Computed values

r²SCAN predicts that Al12CoNi2 (C2/m) (remark: doubtful: the cell and its end members may not have kept one structure) has an energy relative to the composition-weighted average of Al4Co and Al4Ni in their Cmmm forms of 57.78 meV/atom.